HSE06 run on corundum (alumina), Ca–Ge complex (Ca_Al–Ge_Al), charge -1, spin 1/2, about C3 symmetry, nucleus: Ca with 6 O at 2.07 to 2.29 Å, part of the defect, 2.88 Å from the atom with the most spin (remark: this charge is never the stable one; the isotropic part lacks core polarization) finished: smallest-magnitude principal value of the ⁴³Ca hyperfine tensor = 0.48 MHz, middle principal ⁴³Ca hyperfine interaction constant by absolute value = 0.81 MHz, principal ⁴³Ca hyperfine coupling largest in magnitude = 0.81 MHz
HSE06 run on monoclinic gallium oxide, Ca–Ge complex (Ca_Ga–Ge_Ga), charge +1, spin 1/2, on the Ga site with 4 O at a mean 1.84 Å and the Ga site with 6 O at a mean 2.00 Å, about C1 symmetry, nucleus: Ca with 6 O at 2.18 to 2.31 Å, part of the defect, 2.31 Å from the atom with the most spin (remark: the isotropic part lacks core polarization) finished: smallest-magnitude principal value of the ⁴³Ca hyperfine tensor = 1.53 MHz, middle principal ⁴³Ca hyperfine interaction constant by absolute value = 2.61 MHz, principal ⁴³Ca hyperfine coupling largest in magnitude = 2.67 MHz